Calculated properties

Within LAK on r²SCAN geometries, an In atom (bonded to 5 O; to 6 O without the defect; 2.72 Å from the defect) at interstitial H (charge -1; as a hydroxyl; nearest metals Ga at 2.3 Å, In at 2.7 Å, In at 2.8 Å, In at 2.9 Å and In at 3.1 Å) in a-InGaO (In:Ga = 3:1) (remark: such values missed their lab check, which had only other elements; a learned potential made the glass; metals trap two of the electrons, and in HSE06 such forms are almost never as stable as charge +1; includes a lasting rearrangement of the glass) is found to have a ¹¹⁵In quadrupolar coupling constant C_Q of 222 MHz.

Within r2SCAN, an In atom (bonded to 6 O at 2.15 to 2.52 Å) in a-InGaO (In:Ga = 2:1) (defect-free, quenched sample 3) (remark: such values missed their lab check, which had only other elements; a learned potential made the glass; the sign means little, as η is near 1) is found to have a ¹¹⁵In quadrupolar coupling constant C_Q of 136 MHz and an electric-field-gradient (EFG) asymmetry η of 0.97.

An In atom (bonded to 6 O; 2.97 Å from the defect) (the lower in coupling of 2 such) at interstitial H (charge -1; as a hydroxyl; nearest metals Zn at 2.4 Å, In at 2.5 Å, Zn at 2.7 Å, In at 2.8 Å and In at 3.0 Å) in a-In–Ga–Zn–O with cation ratio In:Ga:Zn = 4:1:1 was studied in r2SCAN (remark: such values missed their lab check, which had only other elements; a learned potential made the glass; it may ionize in a larger cell; metals trap two of the electrons, and in HSE06 such forms are almost never as stable as charge +1), where its ¹¹⁵In quadrupolar coupling constant C_Q equals -154 MHz and its electric-field-gradient (EFG) asymmetry η equals 0.41.

Within r2SCAN, an In atom (bonded to 5 O at 2.01 to 2.27 Å) in amorphous In-Ga-Zn oxide (In:Ga:Zn = 1:2:1) (defect-free, quenched sample 6) (remark: such values missed their lab check, which had only other elements; a learned potential made the glass) is found to have a ¹¹⁵In quadrupolar coupling constant C_Q of -153 MHz and an electric-field-gradient (EFG) asymmetry η of 0.15.

Within r2SCAN, an In atom (bonded to 6 O at 2.09 to 2.39 Å) in am-In2O3 (defect-free, quenched sample 5) (remark: such values missed their lab check, which had only other elements; a learned potential made the glass) is found to have a ¹¹⁵In quadrupolar coupling constant C_Q of -193 MHz and an electric-field-gradient (EFG) asymmetry η of 0.83.

Within HSE06 on r²SCAN geometries, an In atom (bonded to 5 O; 3.09 Å from the defect) at an O vacancy holding one H (charge +1; as H on metal; the missing O was bonded to 3 In; nearest metals In at 2.0 Å, In at 2.3 Å, In at 2.4 Å, In at 3.1 Å and In at 3.2 Å) in a-InZnO (In:Zn = 2:1) (remark: such values missed their lab check, which had only other elements; a learned potential made the glass; the structure isn't a minimum in HSE06) is found to have a ¹¹⁵In quadrupolar coupling constant C_Q of 137 MHz.

Within LAK on r²SCAN geometries, an In atom (bonded to 4 O and 2 H; to 5 O without the defect; 1.92 Å from the defect) at an O vacancy holding two H (charge 0; as two H on metals; the missing O was bonded to 2 In and 2 Zn; nearest metals Zn at 1.9 Å, In at 2.2 Å, In at 2.5 Å, Zn at 2.7 Å and Zn at 3.6 Å) in a-InZnO (In:Zn = 1:5) (remark: such values missed their lab check, which had only other elements; a learned potential made the glass) is found to have a ¹¹⁵In quadrupolar coupling constant C_Q of 216 MHz.

Within HSE06 on r²SCAN geometries, an In atom (bonded to 6 O; to 5 O without the defect; 3.85 Å from the defect) at interstitial H (charge +1; as a hydroxyl; nearest metals In at 2.3 Å, In at 2.6 Å, In at 2.7 Å, In at 2.9 Å and In at 3.3 Å) in a-In–Ga–Zn–O with cation ratio In:Ga:Zn = 3:1:1 (remark: such values missed their lab check, which had only other elements; a learned potential made the glass; includes a lasting rearrangement of the glass) is found to have a ¹¹⁵In quadrupolar coupling constant C_Q of -208 MHz.

An In atom (bonded to 5 O; 3.69 Å from the defect) at interstitial H (charge +1; as a hydroxyl; nearest metals Ga at 2.4 Å, Ga at 2.6 Å, In at 2.8 Å, In at 3.1 Å and Zn at 3.3 Å) in amorphous InGaZnO4 of low density (5.24 g/cm³) was studied in LAK on r²SCAN geometries (remark: such values missed their lab check, which had only other elements; a learned potential made the glass; includes a lasting rearrangement of the glass), where its ¹¹⁵In quadrupolar coupling constant C_Q equals -234 MHz.

Within r2SCAN, an In atom (with a share of the trapped electrons; neighbours O at 2.13, 2.19, 2.30, 2.35 and 2.58 Å; nearest metal In at 3.20 Å; 2.01 Å from the defect) at an O vacancy (charge 0; the missing O was bonded to 4 In; nearest metals In at 1.8 Å, In at 2.0 Å, In at 2.4 Å, In at 2.7 Å and In at 3.9 Å) in a-In–Ga–Zn–O with cation ratio In:Ga:Zn = 10:1:1 (remark: such values missed their lab check, which had only other elements; a learned potential made the glass) is found to have a ¹¹⁵In quadrupolar coupling constant C_Q of 142 MHz and an electric-field-gradient (EFG) asymmetry η of 0.46.

Within HSE06 on r²SCAN geometries, an In atom (bonded to 6 O; 3.97 Å from the defect) at an O vacancy holding one H (charge +1; as H on metal; the missing O was bonded to 2 In, 1 Ga and 1 Zn; nearest metals In at 2.0 Å, In at 2.1 Å, Ga at 2.7 Å, Zn at 2.9 Å and Zn at 3.0 Å) in a-In–Ga–Zn–O with cation ratio In:Ga:Zn = 3:2:1 (remark: such values missed their lab check, which had only other elements; a learned potential made the glass) is found to have a ¹¹⁵In quadrupolar coupling constant C_Q of -190 MHz.

An In atom (bonded to 6 O; 3.90 Å from the defect) at interstitial H (charge -1; as H on metal; nearest metals In at 1.8 Å, Ga at 1.9 Å, In at 2.5 Å, Zn at 2.6 Å and In at 3.2 Å) in a-In–Ga–Zn–O with cation ratio In:Ga:Zn = 2:3:1 was studied in HSE06 on r²SCAN geometries (remark: such values missed their lab check, which had only other elements; a learned potential made the glass; usually not the lowest form at this charge), where its ¹¹⁵In quadrupolar coupling constant C_Q equals 205 MHz.

Within LAK on r²SCAN geometries, an In atom (bonded to 6 O; 2.81 Å from the defect) at interstitial H (charge +1; as a hydroxyl; nearest metals Zn at 2.6 Å, Ga at 2.8 Å, In at 2.8 Å, In at 2.8 Å and Ga at 2.9 Å) in amorphous In-Ga-Zn oxide (In:Ga:Zn = 2:1:3) (remark: such values missed their lab check, which had only other elements; a learned potential made the glass; includes a lasting rearrangement of the glass) is found to have a ¹¹⁵In quadrupolar coupling constant C_Q of 164 MHz.

An In atom (bonded to 5 O; 2.74 Å from the defect) at an O vacancy with one H 3.4 Å away (charge +1; as H on metal; the missing O was bonded to 1 In and 3 Ga; the metals nearest to the vacant site are Ga at 1.8 Å, Ga at 2.0 Å, Ga at 2.2 Å, In at 2.7 Å and Ga at 3.3 Å) in a-InGaO (In:Ga = 1:2) was studied in HSE06 on r²SCAN geometries (remark: such values missed their lab check, which had only other elements; a learned potential made the glass), where its ¹¹⁵In quadrupolar coupling constant C_Q equals 263 MHz.

An In atom (bonded to 6 O at 2.12 to 2.26 Å) in a-InZnO (In:Zn = 1:2) (defect-free, quenched sample 7) was studied in HSE06 on r²SCAN geometries (remark: such values missed their lab check, which had only other elements; a learned potential made the glass), where its ¹¹⁵In quadrupolar coupling constant C_Q equals -183 MHz.

Within r2SCAN, an In atom (bonded to 5 O; 3.80 Å from the defect) at an O vacancy with one H 3.5 Å away (charge -1; as H on metal; the missing O was bonded to 1 In and 3 Zn; the metals nearest to the vacant site are Zn at 1.5 Å, Zn at 2.0 Å, Zn at 2.1 Å, In at 2.1 Å and In at 3.5 Å) in a-InZnO (In:Zn = 1:3) (remark: such values missed their lab check, which had only other elements; a learned potential made the glass; it may ionize in a larger cell; metals trap two of the electrons, and in HSE06 such forms are almost never as stable as charge +1) is found to have a ¹¹⁵In quadrupolar coupling constant C_Q of 228 MHz and an electric-field-gradient (EFG) asymmetry η of 0.89.